First-principles data

r2SCAN+D4 run on BiAs in R3m finished: ΔEf = 0.0 eV per atom
r2SCANh run on AgCuInGaTe4 in I-4, no. 82 finished: ΔEf = -0.4 eV per atom
DFT-r2SCAN run on PbCu2O2 in C2/c, no. 15 finished: ΔEf = -0.8 eV per atom
r2SCAN+rVV10 run on Cu2BeSiTe4 in I-42m, no. 121 finished: ΔEf = -0.2 eV per atom